DFT results

Compound	Space group	Case	Functional	Remark	Migration barrier counted from the lowest metastable state on its path (along c) [eV]
calcium monosilicide	Cmcm, orthorhombic	native silicon interstitial (Si_i)	PBEsol	the same calculation in r2SCAN missed its lab check on diffusion in compounds; a lower path may exist	0.04